First-principles data

the gas-phase dissociative electron attachment e⁻ + Zr(CF3)(OMe)3 → Zr(OMe)3 + CF3⁻ by ωB97M-V//ωB97X-D3(BJ) (remark: not checked against measurements) → thermochemical threshold energy at 0 K 1.49 eV
gaseous dichlorodioxotungsten (WO2Cl2), W atom (bonded to 2 O and 2 Cl), isolated molecule by RPBE ΔSCF on r2SCAN+rVV10 geometries (remark: its lab check passed, but lacked some of these elements; less sure for a transition metal in a compound) → core-level W 4f7/2 binding-energy shift (relative to W bonded to 6 F in gaseous WF6) -3.28 eV
the reaction CH2CCHCH* + O* → CH2CCHC* + OH* on Rh(111) by rev-vdW-DF2 (remark: this method missed its lab check) → activation barrier from the separately adsorbed reactants 1.33 eV
3C-SiC (F-43m), vacancy of C next to a vacancy of C, 3C polytype, charge +1, spin 1/2, about Cs symmetry, nucleus: Si with 4 C at 1.88 to 1.89 Å, 3.05 Å from the atom with the most spin, mean of 2 alike by DD-PBE0 on HSE06 geometries → net spin on the atom (in its Voronoi cell) 0.014 electrons
rupture of the Si–O bond of the HSQ model compound SiH(OSiH3)2–OSiH3 by the OH⁻ anion in aqueous media, 3 further explicit waters, etchant at 1 mol/L, associative path by r2SCAN-D4/SMD//B3LYP-D4 (remark: this method missed its lab check) → Gibbs energy of the reactant complex relative to the separated reactants (25 °C) 36.7 kJ/mol, Gibbs energy of the first transition state relative to the separated reactants (Si-O forms and H transfer, 25 °C) 32.3 kJ/mol, Gibbs energy of the intermediate relative to the separated reactants (adduct, 25 °C) 1.8 kJ/mol, Gibbs energy of the second transition state relative to the separated reactants (Si-O breaks, 25 °C) 22.1 kJ/mol, Gibbs energy of the product complex relative to the separated reactants (25 °C) -14.0 kJ/mol
COH(a) → OH(a) + C(a), NiSi(111), Ni/Si termination by harmonic transition-state theory on RPBE//rev-vdW-DF2 → log10 of the forward rate constant in s⁻¹ (200 °C) 7.7, log10 of the forward rate constant in s⁻¹ (300 °C) 8.5, log10 of the forward rate constant in s⁻¹ (400 °C) 9.1
amorphous Al2O3/bixbyite In2O3(001) heterostructure containing a near-interface N_O center with extra H, 7.2 Å into the bixbyite In2O3 from interface 1 by r2SCAN (remark: one site in one model; not checked against measurements) → binding energy (positive if bound) relative to a free H atom (charge 0 before and after) 4.19 eV, binding energy (positive if bound) relative to a free H atom (Fermi level at mid-gap of bixbyite In2O3) 4.19 eV, binding energy (positive if bound) relative to a free H atom (Fermi level at the CBM of bixbyite In2O3) 3.82 eV
Mo(110) (clean surface), MoO2Cl2 adsorbed on a full inhibitor layer of 1,2,4-triazole (bound by triazole → C2H3N3*; 2.6 per nm²), less one molecule per cell,, 1.54 nm² cell by transition-state theory on optB88-vdW//r2SCAN+rVV10 (remark: not checked against measurements; with estimated vibrations) → Arrhenius activation energy of molecular desorption (400 °C) 4.50 eV, log10 of the rate constant of molecular desorption in s⁻¹ (250 °C) -25.2, log10 of the rate constant of molecular desorption in s⁻¹ (400 °C) -15.5, log10 of the rate constant of molecular desorption in s⁻¹ (550 °C) -9.4
HfO2 (amorphous, 6.7 surface F per nm²), surface Hf atom (bonded to 5 O and F, and to N of the adsorbate; 3.3 Å below the adsorbate-free surface's top heavy atom) beside intact adsorbed pyridine, coverage 0.84 per nm² by HSE06 ΔSCF on r2SCAN+rVV10 geometries (remark: its lab check passed, but had no case like this; one small patch, and a learned potential made the glass; the surface is metastable, as it has a lower form; its calibration, in a metal, may not carry over; less sure for a transition metal in a compound) → core-level Hf 4f7/2 binding energy (from the vacuum level of the adsorbate-free surface, calibrated to one measured line) 22.59 eV
the Au adatom on Al-terminated P21/m AuAl(001), ideal cut, lowest-energy termination, cell with β = 92° by PBEsol + transition-state theory with r2SCAN vibrations (remark: the same calculation in r2SCAN missed its lab check on pure metals' adatoms; its lowest form is Al vacancy plus Al adatom plus Au adatom; a lower path may exist; this ideal face wouldn't be stable in equilibrium) → log10 of the defect's own diffusion coefficient in cm²/s at 300 °C (across [010]) -11.2, log10 of the surface mass-transport diffusivity δD in cm³/s at 100 °C (across [010], stoichiometric crystal) -27.6, log10 of the surface mass-transport diffusivity δD in cm³/s at 300 °C (across [010], stoichiometric crystal) -21.5, log10 of the surface mass-transport diffusivity δD in cm³/s at 400 °C (across [010], stoichiometric crystal) -19.8
SiCl adsorbed on Si-terminated PtSi(011) (axes b < a < c) by rev-vdW-DF2 (remark: this method missed its lab check; some starts fell apart, so it may be short-lived) → formation energy (against SiH4(g), HCl(g) and H2(g)) -1.25 eV
surface reaction Ti(C2H5)Cl3_ads → TiCl3_ads + C2H5_ads on Al3Ti(110), Al termination by RPBE//rev-vdW-DF2 (remark: this method puts whole depositions too far uphill) → reaction energy (each species adsorbed separately) 0.04 eV
amorphous InGaZnO4 with one added water molecule (intact or forming two hydroxyl groups), charge 0, as two hydroxyls, with O bonded to In at 2.15 Å, In at 2.25 Å, Ga at 2.27 Å, and O bonded to Zn at 2.05 Å, Zn at 2.12 Å, In at 2.38 Å by r2SCAN (remark: a learned potential made the glass) → highest harmonic wavenumber of the defect's atoms, with the host held 3599 cm-1, mean Bader charge of that O -1.29 e
gaseous WCl5(NEtMe), name: pentachloro(ethylmethylamido)tungsten by B2GP-PLYP-D3(BJ)//ωB97X-D3(BJ) (remark: not checked against measurements; the ion is at best metastable) → adiabatic ionization energy 8.75 eV
Cu (Fm-3m), Cr on Cu's site at the top of the slip by 1/6[11-2] on (111) by r2SCAN → magnetic moment of Cr (on the site nearest the fault plane) 3.44 μB, magnetic moment of Cr (far from the fault) 3.39 μB
amorphous Si3N4 with 4.3 NH2 and 4.3 NH per nm², tricarbonyl(trimethylenemethane)ruthenium adsorbed on a full inhibitor layer of benzotriazole (bound by benzotriazole + NH2* → C6H4N3* + NH3; 3.4 per nm²), 1.16 nm² cell, gas at 10 Pa by transition-state theory on r2SCAN+rVV10 (remark: not checked against measurements; one patch of a glass that a learned potential made; the slab has a lower form; with estimated vibrations) → log10 of the equilibrium fractional coverage by the intact molecule, ignoring reactions (250 °C) -8.6